Simulation summary

formula, space group, case, functional, result
Al3B3As4Sb2, P3m1, "Si replacing As (site 2 of 4), on 1 of 12 sublattice sites", HSE06, calculated occupied-unoccupied gap 0.000 eV
Ga7As6Sb, Cm, "Si replacing As (site 1 of 3), on 1 of 12 sublattice sites", PBEsol, calculated maximum gap around the Fermi energy 0.222 eV; calculated occupied-unoccupied gap 0.000 eV